formula	system	theory	remark	⁶⁷Zn NMR quadrupolar coupling parameter C_Q [MHz]
a-InGaZnO4 model prepared by cooling at 3 K/ps	Zn atom (bonded to 4 O; 3.19 Å from the defect) at interstitial H (charge +1; as a hydroxyl; nearest metals Ga at 2.3 Å, In at 2.5 Å, In at 2.8 Å, In at 3.1 Å and Zn at 3.2 Å)	LAK on r2SCAN geometries	such values missed their lab check; a learned potential made the glass	-31.0